Computed values

The Fe interstitial in diamond (C) was studied in r²SCAN with HSE06 band edges (remark: a lower state may be missing; a charge may not be stable), where its most positive thermodynamically stable charge state equals 2 e.
P-site Sn in ZB InP was studied in HSE06 (remark: not checked against measurements), where its most positive thermodynamically stable charge state equals 1 e and its minimum stable charge state equals -1 e.